Computed values

Hf2Ir (space group I4/mmm), (100) surface, 6.5 Å film; DFT (LDA); vacuum work function: 3.34 eV
VTaC2(100) surface (space group C2/m, monoclinic), 19.4 Å film; r2SCAN+SOC; vacuum work function: 3.92 eV
NbNiSi2(100) surface (space group P4/nmm, tetragonal), 3.5 Å film; HISS (remark: doubtful); vacuum work function: 4.71 eV
CoPt4Ni(110) surface (space group P4/mmm, tetragonal), 3.8 Å film; DFT-PBEsol; vacuum work function: 5.60 eV
Ti4Al5(110) surface (space group I4/mmm, tetragonal), 18.3 Å film; HISS; vacuum work function: 4.43 eV
Li2ZnSi(0001) surface (space group P6_3/mmc, hexagonal), 8.1 Å film; DFT (LDA); vacuum work function: 2.13 eV
Au3Ag2Sn3(11-20) surface (space group P6_3/mcm, hexagonal), 8.2 Å film; DFT-PBEsol (remark: doubtful: the cells may differ in a second way, such as a distortion that only some of them made, so their differences needn't come from the stated change); vacuum work function: 4.57 eV
GaAlAs2(11-20) surface (space group P-3m1, trigonal), 5.6 Å film; SCAN+rVV10 (remark: doubtful: the cell's symmetry or starting geometry may have kept it from a lower structure); vacuum work function: 5.34 eV